{"compound": "Cu2HfTe2S", "space_group": "C2/m", "system": "interstitial H", "method": "r2SCAN with HSE06 band edges", "ZPL position for electron capture by a center of charge +1 [eV]": 0.23, "Franck–Condon relaxation energy on electron trapping by the +1 charge state [eV]": 0.32}
{"compound": "fergusonite yttrium tantalate", "space_group": "C2/c", "system": "Ti_Ta center", "method": "r2SCAN with HSE06 band edges", "remark": "further charges may be stable", "ZPL position for electron capture by a center of charge 0 [eV]": 4.59, "Franck–Condon relaxation energy on electron trapping by the 0 charge state [eV]": 1.24, "mean phonon energy of the q → q − 1 electron-capture transition with q = 0 [meV]": 54, "lower bound on the electron–phonon coupling strength (Huang–Rhys S) for electron capture at defect charge 0": 23.0, "classical energy barrier to non-radiative electron capture by the defect in charge state 0 [eV]": 2.26, "luminescence band maximum for radiative capture of an electron by the defect with charge 0 [eV]": 3.35}
{"compound": "α-anhydrous zinc sulfate", "system": "Zn_i center", "method": "r2SCAN with HSE06 band edges", "remark": "further charges may be stable; By its imaginary polar vibration the perfect crystal would distort at 0 K, and these numbers are for the undistorted form", "zero-phonon line energy E_ZPL for capture of a hole by the defect with charge 0 [eV]": 4.63, "lattice relaxation energy for hole capture by the 0 charge state [eV]": 2.32, "average phonon energy ⟨ħω⟩ for hole trapping at a defect of charge 0 [meV]": 42, "lower bound on the Huang–Rhys factor S for hole capture in charge state 0": 55.0, "classical hole capture barrier from the configuration coordinate diagram (initial charge 0) [eV]": 0.58, "emission peak energy for radiative hole capture in charge state 0 [eV]": 2.32}
{"compound": "Ag2CdSiS4", "space_group": "Pmn2_1", "system": "V_Si center", "method": "r2SCAN with HSE06 band edges", "remark": "further charges may be stable", "zero-phonon line energy E_ZPL for capture of a hole by the defect with charge -2 [eV]": 1.25, "lattice relaxation energy for hole capture by the -2 charge state [eV]": 0.29, "average phonon energy ⟨ħω⟩ for hole trapping at a defect of charge -2 [meV]": 17, "lower bound on the Huang–Rhys factor S for hole capture in charge state -2": 17.3, "classical hole capture barrier from the configuration coordinate diagram (initial charge -2) [eV]": 0.79, "emission peak energy for radiative hole capture in charge state -2 [eV]": 0.96}
{"compound": "NaLi3SiO4", "space_group": "I4_1/a", "system": "F_O center, site 16f at 0.05 0.42 0.7", "method": "r2SCAN with HSE06 band edges", "zero-phonon line energy E_ZPL for capture of a hole by the defect with charge -1 [eV]": 4.87, "lattice relaxation energy for hole capture by the -1 charge state [eV]": 1.75, "average phonon energy ⟨ħω⟩ for hole trapping at a defect of charge -1 [meV]": 72, "lower bound on the Huang–Rhys factor S for hole capture in charge state -1": 24.3, "classical hole capture barrier from the configuration coordinate diagram (initial charge -1) [eV]": 1.39, "emission peak energy for radiative hole capture in charge state -1 [eV]": 3.12}
{"compound": "NaY(PO4)F", "space_group": "C2/m", "system": "Cr_Y center", "method": "r2SCAN with HSE06 band edges", "remark": "further charges may be stable", "zero-phonon line energy E_ZPL for capture of a hole by the defect with charge -1 [eV]": 3.97, "lattice relaxation energy for hole capture by the -1 charge state [eV]": 1.48, "average phonon energy ⟨ħω⟩ for hole trapping at a defect of charge -1 [meV]": 67, "lower bound on the Huang–Rhys factor S for hole capture in charge state -1": 22.2, "classical hole capture barrier from the configuration coordinate diagram (initial charge -1) [eV]": 1.05, "emission peak energy for radiative hole capture in charge state -1 [eV]": 2.49}
{"compound": "antimony(III) sulfide", "space_group": "C2/m", "system": "Sb_S center, site 4i at 0.43 0 0.15", "method": "r2SCAN+rVV10 with HSE06 band edges", "zero-phonon line energy E_ZPL for capture of a hole by the defect with charge -1 [eV]": 1.11, "lattice relaxation energy for hole capture by the -1 charge state [eV]": 0.17, "emission peak energy for radiative hole capture in charge state -1 [eV]": 0.94, "emission FWHM at room temperature for hole capture in charge state -1 [eV]": 0.22}
{"compound": "olivine-type Mg2SnS4", "system": "V_Sn center", "method": "r2SCAN with HSE06 band edges", "remark": "further charges may be stable", "ZPL position for electron capture by a center of charge +1 [eV]": 1.79, "Franck–Condon relaxation energy on electron trapping by the +1 charge state [eV]": 0.99, "luminescence band maximum for radiative capture of an electron by the defect with charge +1 [eV]": 0.80, "emission FWHM at room temperature for electron capture in charge state +1 [eV]": 0.56}
{"compound": "MgCd3Te4", "space_group": "Amm2", "system": "Cr on Mg's site", "method": "r2SCAN+rVV10 with HSE06 band edges", "zero-phonon line energy E_ZPL for capture of a hole by the defect with charge -1 [eV]": 1.39, "lattice relaxation energy for hole capture by the -1 charge state [eV]": 0.18, "average phonon energy ⟨ħω⟩ for hole trapping at a defect of charge -1 [meV]": 15, "lower bound on the Huang–Rhys factor S for hole capture in charge state -1": 12.5, "classical hole capture barrier from the configuration coordinate diagram (initial charge -1) [eV]": 1.98, "emission peak energy for radiative hole capture in charge state -1 [eV]": 1.20}
{"compound": "ordered Ga0.75Al0.25P", "space_group": "I-42m", "system": "V_Ga center, site 4d at 0 0.5 0.25", "method": "r2SCAN with HSE06 band edges", "zero-phonon line energy E_ZPL for capture of a hole by the defect with charge 0 [eV]": 1.37, "lattice relaxation energy for hole capture by the 0 charge state [eV]": 0.44, "average phonon energy ⟨ħω⟩ for hole trapping at a defect of charge 0 [meV]": 24, "lower bound on the Huang–Rhys factor S for hole capture in charge state 0": 18.6, "classical hole capture barrier from the configuration coordinate diagram (initial charge 0) [eV]": 0.48, "emission peak energy for radiative hole capture in charge state 0 [eV]": 0.92}
{"compound": "Ag10Si3S11", "space_group": "P-1", "system": "S on Si's site, site 2i at 0.3 0.51 0.3", "method": "r2SCAN with HSE06 band edges", "remark": "further charges may be stable", "ZPL position for electron capture by a center of charge 0 [eV]": 1.07, "Franck–Condon relaxation energy on electron trapping by the 0 charge state [eV]": 0.41, "mean phonon energy of the q → q − 1 electron-capture transition with q = 0 [meV]": 25, "classical energy barrier to non-radiative electron capture by the defect in charge state 0 [eV]": 0.26, "luminescence band maximum for radiative capture of an electron by the defect with charge 0 [eV]": 0.65, "emission FWHM at room temperature for electron capture in charge state 0 [eV]": 0.36}
{"compound": "ordered Mg0.75Cd0.25Te", "space_group": "P-43m", "system": "N_Te center", "method": "r2SCAN+rVV10 with HSE06 band edges", "remark": "further charges may be stable", "ZPL position for electron capture by a center of charge 0 [eV]": 2.37, "Franck–Condon relaxation energy on electron trapping by the 0 charge state [eV]": 0.44, "mean phonon energy of the q → q − 1 electron-capture transition with q = 0 [meV]": 20, "lower bound on the electron–phonon coupling strength (Huang–Rhys S) for electron capture at defect charge 0": 22.3, "classical energy barrier to non-radiative electron capture by the defect in charge state 0 [eV]": 2.13, "luminescence band maximum for radiative capture of an electron by the defect with charge 0 [eV]": 1.93}
{"compound": "rhombohedral barium titanium oxide", "system": "Cr_i center", "method": "HSE06", "ZPL position for electron capture by a center of charge +3 [eV]": 2.52, "Franck–Condon relaxation energy on electron trapping by the +3 charge state [eV]": 0.90, "mean phonon energy of the q → q − 1 electron-capture transition with q = +3 [meV]": 77, "lower bound on the electron–phonon coupling strength (Huang–Rhys S) for electron capture at defect charge +3": 11.8, "classical energy barrier to non-radiative electron capture by the defect in charge state +3 [eV]": 0.73, "luminescence band maximum for radiative capture of an electron by the defect with charge +3 [eV]": 1.62}
{"compound": "Mg2GeSiN4", "space_group": "Pmn21", "system": "Li on Mg's site", "method": "r2SCAN with HSE06 band edges", "remark": "further charges may be stable", "ZPL position for electron capture by a center of charge 0 [eV]": 2.84, "Franck–Condon relaxation energy on electron trapping by the 0 charge state [eV]": 0.59, "mean phonon energy of the q → q − 1 electron-capture transition with q = 0 [meV]": 75, "lower bound on the electron–phonon coupling strength (Huang–Rhys S) for electron capture at defect charge 0": 7.9, "classical energy barrier to non-radiative electron capture by the defect in charge state 0 [eV]": 2.15, "luminescence band maximum for radiative capture of an electron by the defect with charge 0 [eV]": 2.25}
{"compound": "Ag2Ga2Te3Se", "space_group": "C2", "system": "Te vacancy, site 2a at 0 0.71 0", "method": "r2SCAN+rVV10 with HSE06 band edges", "remark": "further charges may be stable", "zero-phonon line energy E_ZPL for capture of a hole by the defect with charge -2 [eV]": 0.70, "lattice relaxation energy for hole capture by the -2 charge state [eV]": 0.11, "average phonon energy ⟨ħω⟩ for hole trapping at a defect of charge -2 [meV]": 17, "lower bound on the Huang–Rhys factor S for hole capture in charge state -2": 6.5, "classical hole capture barrier from the configuration coordinate diagram (initial charge -2) [eV]": 0.78, "emission peak energy for radiative hole capture in charge state -2 [eV]": 0.59}
{"compound": "CuGePS", "space_group": "R3m", "system": "Sb_Ge center", "method": "r2SCAN with HSE06 band edges", "zero-phonon line energy E_ZPL for capture of a hole by the defect with charge 0 [eV]": 0.40, "lattice relaxation energy for hole capture by the 0 charge state [eV]": 0.15, "average phonon energy ⟨ħω⟩ for hole trapping at a defect of charge 0 [meV]": 36, "lower bound on the Huang–Rhys factor S for hole capture in charge state 0": 4.3, "classical hole capture barrier from the configuration coordinate diagram (initial charge 0) [eV]": 0.10, "emission peak energy for radiative hole capture in charge state 0 [eV]": 0.25}